Relaxed structures from a DFT study of a Ga vacancy near the interface of Si3N4 on the polar faces of Al0.25Ga0.75N

They can include metastable forms and reference structures, such as a clean host or a free molecule. Learned potentials proposed many of the starting structures, and made any amorphous part.

A periodic cell (Al20Ga54H21N146Si50, charge -1, net moment 2 μB), relaxed in HSE06:
291
Lattice="11.4786 0 0 -0.4415 11.4701 0 -0.3003 -0.2072 23.7841" pbc="T T T"
H 7.3 10.314 0.015
N 10.2 1.2 0.47
N 0.04 6.631 0.529
N 9.174 4.409 0.673
N 6.993 1.977 0.792
N 3.833 2.713 0.829
N 0.753 3.521 0.831
N 6.092 5.025 0.762
N 2.123 8.899 0.843
N 10.564 9.681 0.825
N 4.306 11.074 0.766
N 1.637 0.414 0.947
N 3.101 5.804 0.947
N 8.306 7.372 0.914
N 5.244 8.04 0.911
N 7.473 10.419 1.002
Ga 8.743 2.496 1.247
Ga 10.141 7.857 1.336
Al 9.253 10.968 1.323
Ga 6.54 0.272 1.425
Ga 3.362 0.891 1.438
Al 0.408 1.676 1.358
Ga 5.69 3.188 1.399
Ga 10.953 4.87 1.394
Ga 7.835 5.573 1.443
Ga 1.79 7.048 1.376
Al 0.839 10.189 1.426
Ga 2.582 4.095 1.459
Al 4.762 6.266 1.454
Ga 6.989 8.629 1.546
Ga 3.901 9.328 1.496
N 8.793 2.509 3.249
N 9.229 10.932 3.235
N 0.359 1.75 3.27
N 10.965 4.841 3.302
N 10.103 7.837 3.289
N 0.86 10.072 3.328
N 6.527 0.2 3.368
N 3.492 0.95 3.382
N 5.661 3.316 3.353
N 2.576 4.051 3.4
N 7.825 5.543 3.36
N 4.825 6.324 3.369
N 1.734 7.108 3.366
N 6.948 8.609 3.448
N 3.897 9.317 3.417
Ga 1.685 0.44 3.931
Ga 6.998 2.008 3.936
Al 3.041 5.824 3.929
Ga 10.547 9.64 3.942
Ga 10.099 1.236 3.95
Ga 3.902 2.751 3.996
Ga 0.804 3.515 3.969
Ga 9.203 4.281 3.953
Al 6.088 5.051 3.977
Ga -0.034 6.602 3.997
Ga 8.332 7.337 3.983
Al 5.216 8.073 4.018
Al 2.138 8.85 4.002
Ga 7.454 10.43 3.978
Ga 4.344 11.138 4.041
N 3 5.834 5.846
N 1.69 0.449 5.898
N 10.097 1.216 5.898
N 6.986 1.95 5.9
N 3.892 2.742 5.932
N 0.776 3.533 5.915
N 9.251 4.289 5.891
N 6.105 5.035 5.855
N -0.031 6.549 5.935
N 8.336 7.352 5.908
N 5.191 8.122 5.89
N 2.162 8.847 5.896
N 10.534 9.639 5.886
N 7.424 10.45 5.921
N 4.367 11.122 5.986
Al 6.548 0.204 6.541
Ga 8.762 2.491 6.521
Ga 5.667 3.254 6.541
Ga 2.565 4.046 6.536
Al 10.982 4.792 6.529
Ga 7.874 5.551 6.507
Ga 4.774 6.313 6.527
Al 1.722 7.086 6.499
Ga 6.978 8.634 6.517
Al 3.893 9.354 6.532
Ga 3.449 0.955 6.574
Ga 0.383 1.73 6.572
Ga 10.112 7.857 6.555
Ga 0.825 10.132 6.569
Ga 9.212 10.902 6.562
N 6.532 0.209 8.44
N 10.987 4.766 8.404
N 7.829 5.534 8.423
N 1.737 7.09 8.369
N 6.944 8.625 8.441
N 3.92 9.322 8.417
N 3.414 0.987 8.531
N 0.413 1.686 8.536
N 8.754 2.484 8.456
N 5.626 3.273 8.492
N 2.605 4 8.49
N 4.832 6.306 8.476
N 10.106 7.885 8.479
N 0.83 10.169 8.538
N 9.215 10.891 8.511
Ga 9.202 4.304 9.031
Al 5.23 8.081 9.041
Ga 10.083 1.218 9.119
Ga 6.979 1.991 9.097
Al 3.89 2.749 9.108
Al 6.115 5.026 9.062
Ga 3.018 5.814 9.108
Ga -0.034 6.587 9.085
Ga 8.32 7.347 9.083
Ga 2.149 8.837 9.121
Ga 7.424 10.393 9.094
Ga 4.306 11.121 9.07
Al 1.705 0.433 9.181
Ga 0.832 3.513 9.155
Ga 10.54 9.625 9.224
N 0.124 6.518 10.917
N 8.225 7.353 10.921
N 5.186 8.09 10.921
N 3.895 2.746 11.006
N 9.197 4.302 10.95
N 6.13 4.966 10.95
N 3.019 5.828 11.048
N 4.254 11.042 11.012
N 1.683 0.43 11.106
N 10.053 1.301 11.06
N 7.033 1.972 11.068
N 0.821 3.454 11.146
N 2.18 8.797 11.09
N 7.412 10.416 11.057
N 10.605 9.977 11.224
Ga 10.972 4.896 11.5
Ga 6.995 8.573 11.549
Ga 6.45 0.163 11.59
Al 8.779 2.594 11.576
Ga 5.661 3.223 11.619
Ga 7.882 5.647 11.55
Ga 4.818 6.265 11.552
Al 3.922 9.254 11.602
Ga 3.47 0.962 11.706
Al 0.345 1.69 11.658
Al 1.67 7.04 11.663
Ga 2.595 4.06 11.768
Ga 9.069 11.06 11.794
Ga 0.977 10.084 11.91
H 0.21 1.478 13.24
H 3.722 1.122 13.297
N 6.086 0.033 13.43
N 8.932 2.964 13.389
N 10.784 5.23 13.446
N 8.091 5.797 13.485
N 5.025 6.105 13.463
N 6.956 8.313 13.464
N 1.419 7.145 13.56
N 9.999 7.917 13.552
N 4.054 8.688 13.57
N 5.565 3.14 13.738
N 2.953 4.279 13.657
N 9.007 0.022 13.818
N 1.58 9.825 13.839
H 6.538 3.391 13.941
H -0.017 4.576 13.862
Si 9.153 4.59 13.919
Si 8.371 7.433 13.952
Si 5.485 7.62 14.042
H 4.263 9.623 13.952
Si -0.193 6.848 14.076
Si 4.551 4.658 14.209
H 0.441 2.666 14.285
Si 2.392 8.338 14.321
Si 5.593 1.364 14.447
H 9.307 10.999 14.361
Si 6.942 11.209 14.49
Si 8.827 1.748 14.571
N 0.552 3.4 14.996
Si 2.174 3.913 15.115
Si 0.903 10.611 15.12
N 7.25 1.403 15.156
N 1.527 0.813 15.386
N 10.677 10.66 15.534
N 9.203 4.332 15.59
N 3.363 2.751 15.714
N 8.482 7.895 15.679
N 4.654 0.482 15.777
N 10.096 1.851 15.768
N -0.379 6.812 15.849
N 5.693 7.662 15.76
N 6.582 10.197 15.793
N 4.698 4.843 15.948
Si 10.616 3.474 16.01
N 2.811 8.052 16.021
Si -0.1 0.821 16.129
Si 3.023 1.191 16.148
H 9.053 5.127 16.195
N 1.944 5.259 16.251
Si 7.039 8.607 16.271
Si 9.809 7.598 16.726
Si 4.529 3.355 16.84
Si 4.379 7.94 16.753
N 1.286 10.035 16.76
Si 5.264 10.879 16.777
H 6.403 2.062 16.918
Si 0.49 5.768 16.989
Si 3.437 5.405 17.052
Si -0.365 10.213 17.154
Si 2.511 9.168 17.446
N 4.244 9.587 17.387
N 11.065 4.229 17.456
N 5.684 2.37 17.58
H 6.808 6.062 17.686
N 2.589 1.367 17.794
N 10.299 8.925 17.784
N -0.147 0.328 17.859
N 9.399 6.448 17.925
N 6.845 0.134 18.033
N 4.054 6.709 17.954
N 7.088 8.779 17.995
N 3.494 4.019 18.063
H 2.025 0.634 18.194
N 0.603 6.757 18.432
H 8.753 2.153 18.504
Si 7.931 6.006 18.636
Si 7.368 10.371 18.723
Si 2.672 2.744 18.796
Si 10.062 3.903 18.893
Si 5.907 1.293 19.006
N 9.649 2.222 18.976
N 8.354 4.444 19.19
Si 10.566 6.525 19.212
N 2.11 8.851 19.186
Si 10.363 0.696 19.273
N 8.976 10.683 19.351
Si 10.107 9.306 19.481
Si 6.501 8.135 19.556
Si 4.271 6.288 19.668
N 4.98 -0.051 19.809
N 1.296 3.04 19.822
Si 1.599 7.273 19.783
N 10.929 4.991 19.922
N 3.808 2.308 19.986
N 5.421 4.917 20.029
N 2.559 5.87 20.125
N 7.497 6.87 20.089
N 4.896 7.935 20.116
N 6.396 2.498 20.22
N 9.895 7.782 20.161
N 6.639 9.762 20.162
Si 7.103 4.07 20.288
N 2.138 0.326 20.359
N -0.027 9.897 20.434
Si 1.719 10.069 20.421
Si 1.12 4.667 20.463
Si 4.894 3.377 20.612
Si 4.785 9.751 20.645
Si 3.771 0.743 20.652
Si 1.128 1.608 20.903
H -0.384 10.71 20.948
N 10.989 0.942 20.995
Si 8.691 7.378 21.311
H 0.145 8.226 21.346
N 0.693 7.368 21.397
N 3.142 9.895 21.514
Si 7.262 10.096 21.76
N 8.375 0.279 22.018
N 7.348 4.33 22.028
N 0.767 4.831 22.176
N 9.542 6.033 22.206
N 8.198 8.746 22.166
N 5.532 10.156 22.247
N 4.068 0.944 22.33
N 4.51 3.647 22.268
H 7.573 0.822 22.352
Si 9.812 1.257 22.378
N 1.669 2.303 22.39
N 10.108 3.037 22.379
H 5.466 6.141 22.394
Si -0.171 6.242 22.491
Si 8.957 4.408 22.686
Si 5.764 4.751 22.794
Si 4.053 10.832 22.802
Si 3.422 2.415 22.894
Si 0.368 3.352 22.894
H 1.891 8.68 23.608
H 10.217 9.457 23.587
H 7.954 7.326 23.689
H 4.973 7.883 23.676

A periodic cell (Al20Ga54H21N146Si50, charge -2, net moment 1 μB), relaxed in HSE06:
291
Lattice="11.4786 0 0 -0.4415 11.4701 0 -0.3003 -0.2072 23.7841" pbc="T T T"
H 7.306 10.313 0.012
N 10.201 1.2 0.469
N 0.041 6.631 0.528
N 9.175 4.409 0.671
N 6.994 1.977 0.786
N 3.833 2.713 0.826
N 0.754 3.521 0.83
N 6.093 5.024 0.759
N 2.125 8.899 0.84
N 10.566 9.681 0.821
N 4.307 11.074 0.764
N 1.639 0.414 0.939
N 3.103 5.805 0.939
N 8.308 7.373 0.911
N 5.246 8.04 0.907
N 7.476 10.419 0.999
Ga 8.743 2.496 1.249
Ga 10.143 7.858 1.338
Al 9.256 10.967 1.324
Ga 6.542 0.272 1.424
Ga 3.362 0.892 1.439
Al 0.41 1.675 1.358
Ga 5.691 3.187 1.399
Ga 10.954 4.87 1.395
Ga 7.836 5.574 1.443
Ga 1.792 7.048 1.377
Al 0.842 10.19 1.425
Ga 2.584 4.097 1.459
Al 4.763 6.266 1.453
Ga 6.99 8.63 1.545
Ga 3.902 9.328 1.496
N 8.795 2.509 3.245
N 9.232 10.933 3.232
N 0.362 1.75 3.267
N 5.664 3.317 3.35
N 10.967 4.843 3.3
N 10.106 7.838 3.286
N 0.864 10.074 3.323
N 6.529 0.202 3.364
N 3.494 0.952 3.379
N 2.578 4.053 3.397
N 7.827 5.544 3.357
N 4.826 6.325 3.365
N 1.737 7.109 3.362
N 6.951 8.61 3.445
N 3.9 9.319 3.413
Ga 1.688 0.441 3.938
Ga 7 2.009 3.939
Al 3.043 5.826 3.935
Ga 10.551 9.642 3.947
Ga 10.103 1.236 3.953
Ga 3.904 2.752 3.999
Ga 0.806 3.516 3.973
Ga 9.205 4.282 3.955
Al 6.09 5.053 3.979
Ga -0.032 6.604 4.001
Ga 8.335 7.339 3.987
Al 5.218 8.075 4.02
Al 2.14 8.852 4.005
Ga 7.458 10.431 3.981
Ga 4.347 11.14 4.043
N 3.003 5.836 5.845
N 1.694 0.451 5.896
N 10.101 1.218 5.894
N 6.989 1.953 5.897
N 3.895 2.745 5.931
N 0.779 3.535 5.914
N 9.255 4.291 5.887
N 6.108 5.038 5.853
N -0.028 6.552 5.933
N 8.34 7.355 5.906
N 5.193 8.124 5.887
N 2.166 8.85 5.893
N 10.539 9.642 5.881
N 7.427 10.452 5.917
N 4.371 11.125 5.983
Al 6.552 0.206 6.544
Ga 8.767 2.492 6.526
Ga 5.671 3.257 6.546
Ga 2.568 4.049 6.544
Al 10.985 4.795 6.534
Ga 7.879 5.555 6.512
Ga 4.777 6.317 6.534
Al 1.724 7.09 6.504
Ga 6.982 8.636 6.522
Al 3.896 9.356 6.538
Ga 3.451 0.958 6.582
Ga 0.387 1.73 6.582
Ga 10.116 7.867 6.572
Ga 0.827 10.135 6.589
Ga 9.22 10.902 6.575
N 6.535 0.214 8.436
N 10.988 4.766 8.403
N 7.833 5.536 8.421
N 1.74 7.095 8.368
N 6.947 8.627 8.438
N 3.928 9.326 8.417
N 3.422 0.996 8.531
N 0.421 1.688 8.537
N 8.758 2.488 8.453
N 5.631 3.279 8.491
N 2.609 4.005 8.492
N 4.835 6.312 8.478
N 10.112 7.896 8.482
N 0.844 10.176 8.537
N 9.217 10.895 8.504
Ga 9.204 4.304 9.038
Al 5.236 8.088 9.05
Ga 10.088 1.214 9.132
Ga 6.985 1.994 9.103
Al 3.895 2.756 9.114
Al 6.12 5.033 9.066
Ga 3.016 5.822 9.115
Ga -0.038 6.596 9.091
Ga 8.334 7.355 9.092
Ga 2.149 8.846 9.127
Ga 7.435 10.397 9.093
Ga 4.312 11.126 9.073
Al 1.712 0.435 9.201
Ga 0.832 3.514 9.162
Ga 10.548 9.639 9.327
N 6.127 4.971 10.949
N 0.137 6.492 10.913
N 8.202 7.339 10.921
N 5.185 8.103 10.928
N 3.908 2.763 11.011
N 9.192 4.304 10.955
N 7.428 10.42 11.045
N 4.27 11.051 11.014
N 1.736 0.468 11.123
N 10.051 1.331 11.059
N 7.033 1.976 11.071
N 0.824 3.452 11.148
N 3.022 5.836 11.052
N 2.176 8.807 11.089
N 10.598 9.929 11.21
Ga 10.971 4.886 11.502
Ga 6.48 0.155 11.589
Al 8.783 2.591 11.584
Ga 5.671 3.232 11.625
Ga 7.876 5.643 11.553
Ga 4.821 6.276 11.55
Ga 7.006 8.588 11.551
Al 3.91 9.265 11.604
Ga 3.498 0.975 11.692
Al 0.35 1.678 11.654
Al 1.664 7.053 11.66
Ga 9.163 11.005 11.719
Ga 2.591 4.068 11.764
Ga 0.88 10.085 11.849
H 0.21 1.496 13.242
H 3.888 1.184 13.322
N 6.081 -0.012 13.419
N 8.921 2.966 13.4
N 10.779 5.227 13.451
N 8.079 5.792 13.49
N 5.016 6.108 13.464
N 6.953 8.311 13.47
N 1.416 7.143 13.564
N 9.994 7.917 13.607
N 4.049 8.689 13.574
N 5.563 3.151 13.726
N 2.948 4.273 13.659
N 8.991 0.034 13.829
N 1.579 9.829 13.839
H -0.024 4.571 13.862
Si 9.145 4.589 13.923
H 4.262 9.626 13.949
H 6.534 3.385 13.953
Si 8.366 7.427 13.953
Si 5.479 7.622 14.039
Si -0.196 6.845 14.079
Si 4.55 4.655 14.201
H 0.431 2.665 14.282
Si 2.381 8.349 14.315
H 9.294 10.999 14.346
Si 5.529 1.335 14.389
Si 6.934 11.21 14.488
Si 8.802 1.736 14.567
N 0.545 3.393 15.002
N 7.207 1.402 15.134
Si 2.168 3.904 15.113
Si 0.895 10.606 15.114
N 1.512 0.811 15.388
N 10.67 10.653 15.542
N 9.199 4.34 15.597
N 3.354 2.74 15.715
N 8.473 7.882 15.69
N 4.63 0.459 15.772
N 10.074 1.85 15.777
N 5.685 7.657 15.762
N 6.574 10.194 15.795
N 4.695 4.832 15.945
N -0.378 6.806 15.858
Si 10.605 3.469 16.009
N 2.804 8.05 16.025
Si -0.117 0.817 16.122
Si 3.01 1.178 16.148
H 9.065 5.142 16.194
N 1.942 5.249 16.257
Si 7.032 8.604 16.267
Si 9.807 7.595 16.726
Si 4.525 3.343 16.831
Si 4.372 7.936 16.751
N 1.285 10.043 16.769
Si 5.253 10.873 16.766
H 6.378 2.032 16.89
Si 3.439 5.395 17.048
Si 0.488 5.761 16.991
Si -0.365 10.214 17.155
Si 2.508 9.166 17.442
N 4.242 9.579 17.396
N 11.059 4.222 17.459
N 5.679 2.354 17.569
H 6.804 6.061 17.688
N 2.583 1.36 17.798
N 10.302 8.922 17.788
N -0.156 0.328 17.862
N 9.397 6.448 17.931
N 6.844 0.128 18.031
N 4.053 6.701 17.954
N 7.086 8.773 17.996
N 3.498 4.01 18.063
H 2.004 0.634 18.19
N 0.602 6.749 18.438
H 8.762 2.147 18.478
Si 7.929 6.005 18.635
Si 7.365 10.365 18.719
Si 2.668 2.739 18.793
Si 10.058 3.899 18.892
Si 5.91 1.287 18.995
N 9.639 2.218 18.985
N 8.35 4.442 19.189
Si 10.563 6.522 19.213
N 2.107 8.847 19.188
Si 10.358 0.693 19.272
N 8.971 10.678 19.356
Si 10.106 9.303 19.481
Si 6.498 8.132 19.554
Si 4.267 6.285 19.665
N 4.978 -0.05 19.808
N 1.289 3.037 19.82
Si 1.598 7.269 19.783
N 10.922 4.987 19.926
N 3.793 2.31 19.996
N 5.42 4.915 20.03
N 2.557 5.865 20.128
N 7.495 6.868 20.091
N 4.894 7.932 20.117
N 6.388 2.496 20.212
N 9.896 7.779 20.165
N 6.634 9.76 20.16
Si 7.1 4.066 20.284
N 2.135 0.322 20.363
N -0.029 9.894 20.439
Si 1.716 10.065 20.421
Si 1.115 4.664 20.461
Si 4.889 3.375 20.608
Si 4.782 9.75 20.642
Si 3.768 0.742 20.651
Si 1.126 1.606 20.901
H -0.386 10.709 20.95
N 10.986 0.94 20.997
Si 8.688 7.377 21.31
H 0.145 8.224 21.348
N 0.692 7.366 21.401
N 3.141 9.893 21.514
Si 7.259 10.094 21.757
N 8.373 0.277 22.02
N 7.348 4.324 22.025
N 0.765 4.83 22.175
N 9.54 6.032 22.208
N 8.195 8.744 22.165
N 5.531 10.155 22.245
N 4.067 0.942 22.329
N 4.511 3.645 22.267
H 7.573 0.817 22.365
Si 9.812 1.255 22.378
N 1.667 2.302 22.388
N 10.107 3.035 22.379
H 5.468 6.137 22.391
Si -0.172 6.241 22.492
Si 8.956 4.405 22.685
Si 5.765 4.747 22.791
Si 4.052 10.83 22.801
Si 3.422 2.414 22.892
Si 0.367 3.35 22.893
H 1.892 8.679 23.605
H 10.219 9.458 23.584
H 7.956 7.327 23.686
H 4.976 7.884 23.673

A periodic cell (Al20Ga54H21N146Si50, charge -3), relaxed in HSE06:
291
Lattice="11.4786 0 0 -0.4415 11.4701 0 -0.3003 -0.2072 23.7841" pbc="T T T"
H 7.292 10.32 0.011
N 10.201 1.201 0.467
N 0.041 6.63 0.528
N 9.173 4.409 0.669
N 6.992 1.978 0.781
N 3.831 2.714 0.824
N 0.753 3.521 0.828
N 6.092 5.025 0.756
N 2.123 8.899 0.834
N 10.565 9.681 0.815
N 4.304 11.076 0.765
N 1.637 0.414 0.934
N 3.101 5.805 0.932
N 8.306 7.373 0.906
N 5.244 8.041 0.9
N 7.472 10.421 0.996
Ga 8.742 2.496 1.245
Ga 10.142 7.858 1.332
Al 9.254 10.968 1.318
Ga 6.539 0.275 1.423
Ga 3.359 0.893 1.437
Al 0.409 1.676 1.355
Ga 5.689 3.188 1.395
Ga 10.953 4.87 1.391
Ga 7.835 5.575 1.438
Al 4.761 6.266 1.446
Ga 1.791 7.048 1.373
Al 0.84 10.191 1.42
Ga 2.582 4.098 1.455
Ga 6.988 8.631 1.539
Ga 3.9 9.329 1.491
N 8.793 2.507 3.239
N 9.23 10.934 3.224
N 0.361 1.75 3.262
N 5.662 3.316 3.345
N 10.966 4.841 3.294
N 10.105 7.838 3.279
N 0.863 10.074 3.317
N 6.526 0.203 3.36
N 3.491 0.952 3.376
N 2.578 4.054 3.392
N 7.825 5.543 3.35
N 4.824 6.325 3.356
N 1.737 7.109 3.356
N 6.947 8.611 3.437
N 3.898 9.319 3.407
Ga 1.686 0.441 3.939
Ga 6.998 2.009 3.94
Ga 9.203 4.281 3.948
Al 3.043 5.825 3.933
Ga 10.55 9.643 3.942
Ga 10.102 1.236 3.951
Ga 3.903 2.753 4
Ga 0.806 3.514 3.971
Al 6.087 5.053 3.974
Ga -0.033 6.604 3.996
Ga 8.333 7.339 3.981
Al 5.215 8.074 4.015
Al 2.139 8.852 4.001
Ga 7.455 10.433 3.976
Ga 4.344 11.14 4.043
N 6.103 5.037 5.844
N 3.003 5.834 5.839
N 1.693 0.451 5.893
N 10.1 1.218 5.888
N 6.987 1.953 5.893
N 3.893 2.745 5.929
N 0.78 3.532 5.908
N 9.253 4.287 5.875
N -0.028 6.549 5.923
N 8.337 7.354 5.895
N 5.189 8.123 5.878
N 2.166 8.85 5.884
N 10.538 9.642 5.873
N 7.425 10.455 5.906
N 4.369 11.124 5.979
Al 6.55 0.206 6.546
Ga 8.766 2.491 6.529
Ga 2.566 4.049 6.549
Al 10.983 4.79 6.527
Ga 7.877 5.549 6.502
Ga 4.777 6.317 6.538
Al 1.725 7.089 6.499
Ga 6.977 8.639 6.514
Al 3.894 9.355 6.539
Ga 3.449 0.957 6.587
Ga 0.385 1.73 6.587
Ga 5.669 3.258 6.551
Ga 10.115 7.865 6.565
Ga 0.826 10.133 6.588
Ga 9.217 10.903 6.572
N 6.532 0.214 8.434
N 8.756 2.484 8.45
N 10.984 4.756 8.387
N 7.831 5.524 8.402
N 1.746 7.096 8.355
N 6.94 8.633 8.42
N 3.927 9.325 8.414
N 3.419 0.995 8.531
N 0.418 1.687 8.537
N 5.628 3.279 8.491
N 2.606 4.005 8.493
N 4.836 6.311 8.476
N 10.109 7.89 8.469
N 0.846 10.174 8.528
N 9.213 10.895 8.495
Ga 9.203 4.305 9.042
Ga 10.086 1.21 9.141
Ga 6.984 1.993 9.108
Al 3.893 2.756 9.121
Al 6.125 5.035 9.075
Ga 3.013 5.824 9.126
Ga -0.037 6.586 9.074
Ga 8.321 7.348 9.067
Al 5.239 8.089 9.058
Ga 2.148 8.842 9.132
Ga 7.433 10.394 9.096
Ga 4.31 11.123 9.081
Al 1.708 0.43 9.208
Ga 0.827 3.518 9.176
Ga 10.545 9.635 9.319
N 0.175 6.456 10.874
N 8.151 7.325 10.871
N 5.182 8.106 10.93
N 3.907 2.76 11.012
N 9.191 4.306 10.951
N 6.132 4.965 10.953
N 7.428 10.421 11.042
N 4.27 11.049 11.017
N 1.736 0.465 11.123
N 10.046 1.333 11.063
N 7.032 1.974 11.07
N 3.033 5.836 11.057
N 2.175 8.805 11.086
N 0.825 3.446 11.154
N 10.607 9.963 11.179
Ga 10.965 4.897 11.524
Ga 6.48 0.153 11.593
Al 8.783 2.598 11.591
Ga 5.67 3.232 11.628
Ga 7.888 5.657 11.582
Ga 4.831 6.276 11.555
Ga 7.018 8.584 11.568
Al 3.909 9.261 11.615
Ga 3.493 0.972 11.704
Al 0.349 1.673 11.657
Al 1.659 7.049 11.672
Ga 9.161 10.998 11.727
Ga 2.59 4.07 11.769
Ga 0.874 10.072 11.859
H 0.208 1.488 13.245
H 3.86 1.173 13.317
N 6.09 -0.005 13.425
N 8.91 2.97 13.405
N 10.776 5.226 13.453
N 8.075 5.809 13.501
N 5.026 6.109 13.467
N 6.978 8.325 13.479
N 1.406 7.145 13.559
N 10.01 7.938 13.581
N 4.053 8.683 13.576
N 5.572 3.146 13.735
N 2.959 4.27 13.664
N 8.997 0.029 13.828
N 1.591 9.839 13.837
H 6.545 3.388 13.948
H -0.019 4.593 13.872
Si 9.143 4.608 13.925
Si 8.468 7.477 13.95
Si -0.267 6.924 14.039
Si 5.508 7.624 14.037
H 4.258 9.618 13.958
Si 4.561 4.659 14.204
H 0.436 2.673 14.288
Si 2.371 8.337 14.306
H 9.302 10.987 14.339
Si 5.562 1.338 14.407
Si 6.944 11.189 14.491
Si 8.808 1.734 14.566
N 0.556 3.387 15.018
N 7.221 1.389 15.15
Si 2.174 3.909 15.118
Si 0.892 10.604 15.11
N 1.521 0.81 15.389
N 10.669 10.669 15.544
N 9.197 4.341 15.602
N 3.361 2.742 15.722
N 8.437 7.845 15.736
N 4.641 0.464 15.777
N 10.079 1.854 15.777
N 5.671 7.658 15.764
N 6.576 10.185 15.807
N -0.369 6.788 15.87
Si 10.606 3.477 16.009
N 4.704 4.833 15.953
N 2.795 8.052 16.029
Si -0.109 0.827 16.121
Si 3.018 1.179 16.146
H 9.073 5.154 16.185
N 1.953 5.243 16.27
Si 7.027 8.583 16.279
Si 9.81 7.583 16.705
Si 4.362 7.94 16.747
Si 4.532 3.343 16.833
N 1.279 10.047 16.77
Si 5.256 10.867 16.767
H 6.385 2.029 16.895
Si 0.49 5.766 16.983
Si 3.447 5.395 17.054
Si -0.374 10.214 17.149
Si 2.501 9.167 17.436
N 4.235 9.583 17.4
N 11.063 4.215 17.467
N 5.688 2.355 17.574
H 6.802 6.067 17.699
N 2.591 1.357 17.801
N 10.304 8.92 17.789
N -0.155 0.331 17.866
N 9.404 6.449 17.942
N 6.846 0.126 18.039
N 4.054 6.704 17.96
N 7.065 8.774 18.012
N 3.511 4.01 18.073
H 1.997 0.637 18.18
H 8.77 2.146 18.462
N 0.61 6.741 18.452
Si 7.935 6.012 18.636
Si 7.363 10.36 18.724
Si 2.671 2.739 18.791
Si 10.058 3.902 18.889
Si 5.917 1.286 18.997
N 9.632 2.218 18.994
N 8.348 4.444 19.191
Si 10.567 6.522 19.213
N 2.109 8.848 19.192
Si 10.354 0.693 19.268
N 8.97 10.676 19.361
Si 10.11 9.301 19.474
Si 6.495 8.132 19.561
Si 4.266 6.288 19.667
N 4.981 -0.047 19.816
N 1.29 3.038 19.819
Si 1.601 7.269 19.785
N 10.918 4.986 19.934
N 3.785 2.314 20.007
N 5.421 4.918 20.038
N 2.562 5.867 20.139
N 7.496 6.87 20.1
N 4.892 7.932 20.13
N 6.385 2.498 20.217
N 9.903 7.781 20.174
N 6.633 9.761 20.172
Si 7.098 4.069 20.281
N 2.136 0.322 20.367
N -0.029 9.894 20.443
Si 1.715 10.065 20.42
Si 1.113 4.666 20.456
Si 4.887 3.378 20.608
Si 4.784 9.75 20.646
Si 3.768 0.744 20.652
Si 1.125 1.607 20.897
N 10.985 0.943 20.998
H -0.387 10.707 20.953
Si 8.691 7.381 21.309
N 0.698 7.369 21.412
H 0.148 8.226 21.354
N 3.141 9.895 21.519
Si 7.261 10.095 21.762
N 8.373 0.28 22.023
N 7.348 4.324 22.026
N 0.766 4.83 22.176
N 9.54 6.034 22.212
N 8.198 8.746 22.173
N 4.066 0.944 22.332
N 4.51 3.647 22.269
N 5.532 10.156 22.254
H 7.573 0.82 22.366
Si 9.813 1.257 22.373
N 1.666 2.303 22.388
N 10.107 3.037 22.38
H 5.472 6.142 22.394
Si -0.171 6.242 22.489
Si 8.956 4.408 22.682
Si 5.766 4.749 22.787
Si 4.051 10.832 22.801
Si 3.42 2.416 22.888
Si 0.367 3.351 22.89
H 1.89 8.678 23.599
H 10.215 9.456 23.578
H 7.955 7.331 23.682
H 4.972 7.886 23.666
